Compound	Symmetry	Case	Functional	Average Bader charge of 4 Se atoms 4.2 Å from the defect center [e]
2H-WSe2	P63/mmc	vacancy of Se next to a vacancy of W, 2H polytype, at the measured lattice, charge 0	r2SCAN	-0.52